| Crystal | Space group | Theory | Remark | top zone-centre optical mode [cm^-1] |
|---|---|---|---|---|
| intermetallic HfRh2Co | P4/mmm | GGA-PBEsol | without LO-TO splitting | 227 |